Calculated properties

Calculations on Ba7H12Cl2 [P-6] with r2SCAN meta-GGA yield a modulus of elasticity in shear of 20.4 GPa, an E of 50.7 GPa, a Poisson's ratio of 0.24, a calculated density of 4.17 g/cm3, a B of 32.8 GPa and an A_U of 0.01.
Calculations on Sc3Rh2PdSn3 [P-62m] with r2SCAN meta-GGA yield a bare plasma frequency ω_pl of 2.97 eV, an RMS Fermi velocity of 4.85 ×10⁵ m/s, a ρ·λ of 29.4 ×10⁻¹⁶ Ω m², an ω_p,min of 1.80 eV, a largest intraband plasma frequency of 4.46 eV and a figure of merit ρλ along the optimal transport axis of 15.2 ×10⁻¹⁶ Ω m².
With r2SCAN+U, we obtain for Ni3Co2Sb(PO4)6 [P1] a magnetic moment of 0.03 μB per atom.
Calculations on NbPdAu [Pnma] with r2SCAN meta-GGA yield a DOS at E_F with SOC of 0.50 per eV per atom.